{"formula": "Cs₂LaAgI₆", "case": "(10-10) film, about 7 Å thick, with Cl for the outermost I", "xc": "HSE06", "electron affinity [eV]": 1.9}
{"formula": "Pb₄SnS₅", "sg": "C2/m", "case": "(010) facet, 4.1 Å film", "xc": "r²SCAN+rVV10", "electron affinity [eV]": 3.1}
{"formula": "anatase titanium(IV) oxide", "case": "(110) facet, 6.7 Å film", "xc": "HSE06", "electron affinity [eV]": 3.8, "measured": "TiO2 (anatase, I41/amd): electron affinity 3.9 eV"}
{"formula": "CdZnSSe", "sg": "Pmn2₁", "case": "(110) facet, 14.0 Å film", "xc": "HSE06", "electron affinity [eV]": 3.9}
{"formula": "Al₂GeO₅", "sg": "Cmcm", "case": "(001) facet, 4.7 Å film", "xc": "r2SCAN", "electron affinity [eV]": 2.8}
{"formula": "tetragonal CsAgCl₂", "case": "(100) facet, 9.9 Å film", "xc": "r²SCAN+D3(BJ)", "electron affinity [eV]": 2.6}
{"formula": "SrBiO2Br", "sg": "P21/m", "case": "(010) surface, 6.4 Å film", "xc": "PBEsol", "remark": "doubtful: the cell's symmetry or starting geometry may have kept it from a lower structure", "electron affinity [eV]": 2.1}
{"formula": "SrCaNCl", "sg": "R3m", "case": "(112̄0) facet, 11.2 Å film", "xc": "LDA", "electron affinity [eV]": 2.0}